4H-SiC in P6₃mc, Fᵢ–Cl(C) pair, 4H polytype, charge -1, spin 1/2, on the hexagonal site of C, about C1 symmetry, nucleus: Cl with 3 Si at 2.03 to 2.53 Å and 1 F at 2.20 Å, part of the defect, 2.53 Å from the atom with the most spin | HSE06 hybrid DFT (remark: the isotropic part lacks core polarization; in a test radical the isotropic part was over 25% off the all-electron value) | ³⁵Cl HFC tensor principal component (smallest in magnitude): 19.8 MHz | ³⁵Cl A-tensor eigenvalue with the middle absolute value: 20.8 MHz | largest-magnitude principal component of A(³⁵Cl): 27.8 MHz